monoclinic C₁₁H₉ClCuN₉ (P2₁/m) by r²SCAN+rVV10 → ratio of bulk to shear moduli (K/G) 2.45, longitudinal elastic wave velocity (v_l) 3.76 km s⁻¹, shear wave velocity 1.93 km s⁻¹, mean acoustic wave velocity 2.16 km s⁻¹, Debye temperature (Θ_D) 298 K, κ_L,min 0.91 W/m-K
hexagonal SrIn₂P₂ (P6₃/mmc) by r²SCAN+rVV10 → ratio of bulk to shear moduli (K/G) 1.54, longitudinal elastic wave velocity (v_l) 4.77 km s⁻¹, shear wave velocity 2.81 km s⁻¹, mean acoustic wave velocity 3.12 km s⁻¹, Debye temperature (Θ_D) 313 K, κ_L,min 0.66 W/m-K
monoclinic C₁₀H₁₆Br₆In₂P₂ (Pm) by r²SCAN+rVV10 → ratio of bulk to shear moduli (K/G) 2.32, longitudinal elastic wave velocity (v_l) 2.37 km s⁻¹, shear wave velocity 1.24 km s⁻¹, mean acoustic wave velocity 1.39 km s⁻¹, Debye temperature (Θ_D) 163 K, κ_L,min 0.42 W/m-K
tetragonal MnAl₂Te₄ (P4̄2m) by r²SCAN+rVV10 → ratio of bulk to shear moduli (K/G) 2.05, longitudinal elastic wave velocity (v_l) 3.58 km s⁻¹, shear wave velocity 1.95 km s⁻¹, mean acoustic wave velocity 2.17 km s⁻¹, Debye temperature (Θ_D) 205 K, κ_L,min 0.42 W/m-K